DFT results

Q: What does optB88-vdW give for TiSi [Cmmm] (ε$_{biax}$ = -1.5% in the (001) plane)?
A: The volume is 14.5 Å^3/atom.